With ωB97M(2) with measured sublimation enthalpies, we obtain for the reaction Mo((CH3)3CN)2(N(CH3)2)2(g) + 2 NH3(g) → Mo(s) + 3 HN(CH3)2(g) + 3 CH3NCH2(g) (remark: the same calculation in ωB97M-V missed its lab check) a reaction enthalpy ΔH at T = 298 K of 4.07 eV.
Calculations on the reaction Ru(cymene)(tmm)(g) + 28/3 HCHO(g) → Ru(s) + 7 C2H2(g) + 28/3 CO(g) + 37/3 H2(g) (cymene: p-cymene, tmm: trimethylenemethane) with CCSD(T) with measured sublimation enthalpies yield a reaction enthalpy ΔH at T = 298 K of 14.92 eV.